Simulation summary

When FeKS$_{2}$ in C2/c is calculated with r2SCAN, the band-gap shift per unit pressure is -38.2 meV/GPa, the calculated dE_g/d ln V is 0.74 eV, the calculated rate of change of the minimum vertical gap with the natural logarithm of volume is 0.84 eV, the logarithmic volume derivative of the magnetic moment is 0.21 and the bulk modulus is 19.5 GPa. We ran r2SCAN on Hf$_{2}$AgTeO$_{8}$ in Cmmm and found that its band-gap shift per unit pressure is 15.3 meV/GPa, its calculated dE_g/d ln V is -3.05 eV, its calculated rate of change of the minimum vertical gap with the natural logarithm of volume is -2.86 eV, its logarithmic volume derivative of the magnetic moment is -0.02 and its bulk modulus is 199 GPa. When C$_{16}$H$_{10}$CdN$_{6}$S$_{2}$ in P$\bar{1}$ is calculated with r2SCAN+rVV10, the band-gap shift per unit pressure is 2.9 meV/GPa, the calculated dE_g/d ln V is -0.05 eV, the calculated rate of change of the minimum vertical gap with the natural logarithm of volume is 0.09 eV and the bulk modulus is 15.7 GPa. When Au$_{2}$CdF$_{8}$ in P4/mcc is calculated with r2SCAN, the band-gap shift per unit pressure is 2.7 meV/GPa, the calculated dE_g/d ln V is -0.07 eV, the calculated rate of change of the minimum vertical gap with the natural logarithm of volume is -0.07 eV and the bulk modulus is 24.3 GPa.